First-principles data

reaction Rh(acac)* + H* → Rh* + Hacac* on Si-terminated MnP-type RhSi(011) (axes b < a < c), Hacac: acetylacetone (enol), acac: acetylacetonate by harmonic transition-state theory on r²SCAN+rVV10//rev-vdW-DF2 (remark: the same calculation in rev-vdW-DF2 missed its lab check on barriers; the saddle is only one stage's, and another may be higher; the barrier may be far too high, as the path may not begin at the reactant's lowest pose; DFT didn't follow the whole path) → log10 of the forward rate constant in s⁻¹ at 200 °C, per site at unit coverages -5.5, log10 of the forward rate constant in s⁻¹ at 300 °C, per site at unit coverages -2.0, log10 of the forward rate constant in s⁻¹ at 400 °C, per site at unit coverages 0.5, log₁₀(k_−1/s⁻¹), reverse step, per site with θ = 1 for each reacting adsorbate, T = 300 °C 11.1
TiCl2* dissociation to TiCl* + Cl* on the (110) face of the γ phase of TiAl, Al-terminated by harmonic transition-state theory on optB88-vdW//rev-vdW-DF2 (remark: the same calculation in rev-vdW-DF2 missed its lab check on barriers) → log10(k_f/s⁻¹) at 200 °C 3.3, log10(k_f/s⁻¹) at 300 °C 5.0, log10(k_f/s⁻¹) at 400 °C 6.1, log₁₀(k_−1/s⁻¹), reverse step, per site with θ = 1 for each reacting adsorbate, T = 300 °C 11.3
SiI2N(CH3)2* → N(CH3)2* + SiI2* on Si-terminated tetragonal MoSi2(112) by harmonic transition-state theory on optB88-vdW//rev-vdW-DF2 (remark: the same calculation in rev-vdW-DF2 missed its lab check on barriers) → log10(k_f/s⁻¹) at 200 °C 11.5, log10(k_f/s⁻¹) at 300 °C 11.8, log10(k_f/s⁻¹) at 400 °C 12.0
surface reaction NH(ads) → H(ads) + N(ads) on Ru(10-15) by harmonic transition-state theory on optB88-vdW//rev-vdW-DF2 (remark: the same calculation in rev-vdW-DF2 missed its lab check on barriers) → log10(k_f/s⁻¹) at 200 °C 3.2, log10(k_f/s⁻¹) at 300 °C 4.9, log10(k_f/s⁻¹) at 400 °C 6.2, log₁₀(k_−1/s⁻¹), reverse step, per site with θ = 1 for each reacting adsorbate, T = 300 °C 1.6
CH2CHCHCH2* + O* → CH2CHCCH2* + OH* on Ir(211) by harmonic transition-state theory on optB88-vdW//rev-vdW-DF2 (remark: the same calculation in rev-vdW-DF2 missed its lab check on barriers) → log10 of the forward rate constant in s⁻¹ at 200 °C, per site at unit coverages -9.7, log10 of the forward rate constant in s⁻¹ at 300 °C, per site at unit coverages -5.7, log10 of the forward rate constant in s⁻¹ at 400 °C, per site at unit coverages -2.9, log₁₀(k_−1/s⁻¹), reverse step, per site with θ = 1 for each reacting adsorbate, T = 300 °C -0.6
acetylacetonate release AlH(acac)* → AlH* + acac* on nickel (111), acac: acetylacetonate by harmonic transition-state theory on r²SCAN+rVV10//rev-vdW-DF2 (remark: the same calculation in rev-vdW-DF2 missed its lab check on barriers; only an estimate, as no saddle converged; further bonds break past the saddle) → log10(k_f/s⁻¹) at 200 °C -7.4, log10(k_f/s⁻¹) at 300 °C -4.0, log10(k_f/s⁻¹) at 400 °C -1.7, log₁₀(k_−1/s⁻¹), reverse step, per site with θ = 1 for each reacting adsorbate, T = 300 °C 6.6
the reaction SiBr2Cl* → SiBrCl* + Br* on Si-terminated Mo3Si(110) by harmonic transition-state theory on optB88-vdW//rev-vdW-DF2 (remark: the same calculation in rev-vdW-DF2 missed its lab check on barriers) → log10(k_f/s⁻¹) at 200 °C 10.4, log10(k_f/s⁻¹) at 300 °C 10.8, log10(k_f/s⁻¹) at 400 °C 11.1, log₁₀(k_−1/s⁻¹), reverse step, per site with θ = 1 for each reacting adsorbate, T = 300 °C 11.2
elementary step Rh(acac)(CO)2* → Rh(CO)2* + acac* over Rh(211), acac: acetylacetonate by harmonic transition-state theory on r²SCAN+rVV10//rev-vdW-DF2 (remark: the same calculation in rev-vdW-DF2 missed its lab check on barriers; the slab's lower magnetic state isn't used) → log10(k_f/s⁻¹) at 200 °C 9.0, log10(k_f/s⁻¹) at 300 °C 9.6, log10(k_f/s⁻¹) at 400 °C 10.0, log₁₀(k_−1/s⁻¹), reverse step, per site with θ = 1 for each reacting adsorbate, T = 300 °C 6.8, log10 of the reactive sticking coefficient at 300 °C 0.0
reaction MoO(PhEt)* → Mo(PhEt)* + O* on Mo(321), PhEt: ethylbenzene by harmonic transition-state theory on r²SCAN+rVV10//rev-vdW-DF2 (remark: the same calculation in rev-vdW-DF2 missed its lab check on barriers) → log10(k_f/s⁻¹) at 200 °C 1.7, log10(k_f/s⁻¹) at 300 °C 3.6, log10(k_f/s⁻¹) at 400 °C 4.9, log₁₀(k_−1/s⁻¹), reverse step, per site with θ = 1 for each reacting adsorbate, T = 300 °C 4.3
the reaction Ni(iPr-dad)* → Ni* + iPr-dad* on Ni-terminated δ-Ni2Si(100) (axes b < a < c), iPr-dad: 1,4-diisopropyl-1,4-diazabutadiene by harmonic transition-state theory on rev-vdW-DF2 (remark: this method missed its lab check on barriers; an earlier saddle may be higher) → log10(k_f/s⁻¹) at 200 °C 7.6, log10(k_f/s⁻¹) at 300 °C 8.6, log10(k_f/s⁻¹) at 400 °C 9.3, log₁₀(k_−1/s⁻¹), reverse step, per site with θ = 1 for each reacting adsorbate, T = 300 °C 9.8
SiCl3OCH(CH2N(CH3)2)(CH3)* → SiCl2OCH(CH2N(CH3)2)(CH3)* + Cl* on the Si-terminated NiSi2(111) surface by harmonic transition-state theory on rev-vdW-DF2 (remark: this method missed its lab check on barriers) → log10(k_f/s⁻¹) at 200 °C 6.4, log10(k_f/s⁻¹) at 300 °C 7.4, log10(k_f/s⁻¹) at 400 °C 8.1, log₁₀(k_−1/s⁻¹), reverse step, per site with θ = 1 for each reacting adsorbate, T = 300 °C -0.6, log10 of the reactive sticking coefficient at 300 °C -2.1
the reaction Ir(cyclo[CCH2CH2CHCHCH2CH2CH])* → Ir* + cyclo[CCH2CH2CHCHCH2CH2CH]* on Si-terminated IrSi(011) (axes b < a < c) by harmonic transition-state theory on optB88-vdW//rev-vdW-DF2 (remark: the same calculation in rev-vdW-DF2 missed its lab check on barriers; only an estimate, as no saddle converged) → log10(k_f/s⁻¹) at 200 °C -2.8, log10(k_f/s⁻¹) at 300 °C 0.0, log10(k_f/s⁻¹) at 400 °C 1.9, log₁₀(k_−1/s⁻¹), reverse step, per site with θ = 1 for each reacting adsorbate, T = 300 °C 13.1